Simulation summary

Compound & Symmetry & Case & Functional & Remark & Initial-state ΔE$_{B}$(Se 3d), defective minus perfect crystal, for a single atom 3.4 Å from the defect centre (highest signed value of 3 site types there) [eV] & Initial-state W 4f core-level binding-energy shift relative to the perfect crystal, averaged over 2 atoms 3.5 Å from the defect center [eV] & ΔE$_{B}$(Se 3d) w.r.t. perfect bulk (initial-state approx., 1 atom, 4.1 Å from defect center) [eV] & ΔE$_{B}$(Se 3d) w.r.t. perfect bulk (initial-state approx., 1 atom, 4.2 Å from defect center) [eV] & Initial-state W 4f core-level binding-energy shift relative to the perfect crystal, averaged over 2 atoms 4.3 Å from the defect center [eV] \\
\hline
2H-tungsten diselenide & #194 & O$_{\mathrm{Se}}$–V$_{\mathrm{W}}$ complex, 2H polytype, experimental lattice constants, charge state -2 & r2SCAN & such values missed their lab check, which had only other elements; the ground state's spin is unsure & -0.62 & -0.69 & -0.52 & -0.54 & -0.80 \\